{"formula": "rock-salt dysprosium antimonide", "xc": "r2SCAN+rVV10", "absorption cross section per particle volume (C_abs/V) for a small sphere immersed in water, 400 to 700 nm [μm²/μm³]": 12, "absorption cross section per particle volume (C_abs/V) for a small sphere immersed in water, 700 to 1350 nm [μm²/μm³]": 5.1}
{"formula": "HfAc2Rb2S6", "sg": "C2/m, monoclinic", "xc": "r2SCAN+rVV10", "effective electron mass in the b direction [m_e]": 0.52, "effective mass of electrons at an angle of 5° to [101] [m_e]": 0.73, "conduction-band effective mass along the [10−1] axis [m_e]": 2.0}
{"formula": "BaCuSe2O8", "sg": "P-1, triclinic", "xc": "r2SCAN", "bulk modulus B [GPa]": 50}
{"formula": "K3DyHo2O6", "sg": "C2/m", "xc": "r2SCAN", "remark": "4f levels left out", "energy above the convex hull [meV/atom]": 0.0, "crystal density [g/cm³]": 6.17}